amorphous form of InGaZnO₄, O atom (bonded to 1 In, 1 Ga and 1 Zn at 1.88 to 2.13 Å), defect-free, quenched sample 7; LAK on r²SCAN geometries (remark: such values missed their lab check; a learned potential made the glass); oxygen-17 quadrupolar coupling C_Q: 4.01 MHz